Compound & Symmetry & System & Theory & Relative energy ΔE$_{LDA}$ with respect to the trial's reported lower-energy structure [meV atom⁻¹] \\
\hline
Pt$_3$Nd & Pm$\bar{3}$m, No. 221 & compare: structure & LDA against the same structure relaxed again & 63 \\